Calculated properties

According to r²SCAN on r²SCAN+rVV10 geometries, an F atom (bonded to B, and to Hf of the surface; one of 2 alike) of intact adsorbed BF3 on amorphous HfO2 with 6.7 F per nm² (coverage 0.84 per nm²) (remark: one small patch, and a learned potential made the glass; the surface is metastable, as it has a lower form) has an initial-state Bader charge of F (no core hole) of -0.83 e, a net Bader charge of the core-ionized fluorine atom, core-hole charge included of -0.03 e, a number of electrons gained by the adsorbate on core-hole formation from Bader analysis, which overestimates the charge transfer of 0.16 and a spread of initial-state F 1s binding-energy shifts over like sites (maximum minus minimum) of 0.19 eV.